## Ag₂S (P2₁2₁2₁, No. 19)
G0W0@r²SCAN results
inelastic mean free path of electrons at 5 eV from one-shot GW: 2.5 nm
G0W0 quasiparticle lifetime of holes 2 eV below the Fermi level: 13.9 fs
hot-hole inelastic mean free path λ_h at 2 eV from one-shot GW: 3.8 nm